Calculated properties

Formula  Space group  Case  Theory  Remark  Result
HgF2  P4_2/mnm  -  G0W0 with spin-orbit coupling  -  calculated band gap 3.71 eV
Pd5Zn2In2  P-3m1  -  r²SCAN  -  density 10.48 g/cm³; energy above competing phases 101 meV/atom; cohesive energy 3.63 eV/atom; states at Fermi level 0.38 per eV per atom
ZrNb2C3  C2/m  -  r²SCAN  -  bulk modulus 284 GPa
Cs2WO3(TeO3)  Pnma  -  HSE  -  calculated band gap 4.66 eV
AcP  Fm-3m  -  r²SCAN  -  shear modulus 44 GPa; Young's modulus 110 GPa
SnGe7B24  Cm  -  HSE  -  calculated band gap 1.76 eV
CaCuGe3  P2/m  -  Meep, on r²SCAN  -  contrast of the mask's dense lines 92.9 %; mask's difference in best focus between two pitches 11.3 nm
B4CN2  I41/amd  -  GGA-PBEsol  -  density 3.12 g/cm³; energy above competing phases 240 meV/atom; states at Fermi level 0.12 per eV per atom
MoTc2Si  P4/mmm  -  GGA-PBEsol  -  volume 13.7 Å³ per atom
Be2Si6H11  P-1  -  r²SCAN with independent particles and HSE06's gap, at 589 nm  -  birefringence at 589 nm, if that lies below the direct gap 0.555; refractive index at 589 nm, if that lies below the direct gap 2.11
W6O15N  Pm  wavelength: 555, thickness: 200  r²SCAN  -  redness a* 25; yellowness b* 24; chroma C* 34; share of sunlight that a flat surface absorbs 58 %; transmittance of daylight through a film 200 nm thick 8 %; width of the hyperbolic range of photon energy 0.49 eV
TeSe5  P1  -  r²SCAN+rVV10  -  density 5.10 g/cm³; energy above competing phases 29 meV/atom; cohesive energy 2.65 eV/atom
NiPd4O5  P4_2/m  -  r²SCAN+U  -  bulk modulus 174 GPa
MnTe5  Cmmm  -  r²SCAN+rVV10  -  largest atomic moment 4.21 μB; magnetisation 0.00 T; size of the spin polarisation at Fermi level 0.00 %; lead of parallel spins over the best other order -22 meV per magnetic atom
Y4ZrRh2N  C2/c  (30-1) surface  GGA-PBEsol  -  work function 3.18 eV
Li4HgP2  Cc  start: r²SCAN, carriers: electrons  G0W0@r²SCAN, with spin-orbit coupling where it matters, averaged at 300 K, over all directions  -  mean electron mass by G0W0 0.40 mₑ
K2MnV2O7  C2/c  -  Boltzmann equation in r²SCAN+rVV10  -  share of the lattice thermal conductivity that is tunnelling between modes at 300 K by the Boltzmann equation in r2SCAN 40.72 %; mean width of the phonons, as a share of their frequency, at 300 K by the Boltzmann equation in r2SCAN 5.38 %
ZnBeMn2Ga4Mo3O16  P3m1  -  HSE  the magnetic order is undecided  magnetic moment 0.00 μB per atom
CaGe5(P2Se6)3  P1  -  r²SCAN+rVV10  -  shear modulus 15 GPa; Young's modulus 36 GPa
BaAu2SnS4  I222  -  HSE  -  calculated band gap 1.51 eV
La2ScAlO6  P2_1/c  temperature: 300  r²SCAN  -  lattice thermal conductivity along c at 300 K by the Boltzmann equation in r2SCAN 4.02 W/(m K)
InAlO3  C2/m  (100) surface  r²SCAN  -  surface energy 0.58 J/m²
Co2AlRh3Se2S6  R-3m  (01-12) surface  r²SCAN+rVV10  may be polar  surface energy 1.02 J/m²
LaTiTaO6  P6322  temperature: 300  Boltzmann equation in PET-MAD, on a structure that the potential relaxed and DFT didn't  -  mean lattice thermal conductivity at 300 K by the Boltzmann equation in a learned potential 2.38 W/(m K); lattice thermal conductivity in its best direction at 300 K by the Boltzmann equation in a learned potential 2.51 W/(m K); lattice thermal conductivity in its worst direction at 300 K by the Boltzmann equation in a learned potential 2.13 W/(m K); ratio of the best direction's lattice thermal conductivity to the worst's at 300 K by the Boltzmann equation in a learned potential 1.18; mean lattice thermal conductivity with one isotope of each element at 300 K by the Boltzmann equation in a learned potential 2.40 W/(m K); mean width of the phonons, as a share of their frequency, at 300 K by the Boltzmann equation in a learned potential 4.42 %